Calculated properties

## cubic BAs [F-43m], P on B's site, charge +2
DFT (PBEsol) results
remark: from a small supercell, whose images affect the defect strongly
P-As bond length (4 nearest As atoms): 2.29 Å
stretching force constant between phosphorus and each of its 4 nearest arsenic atoms: 9.1 eV/Å²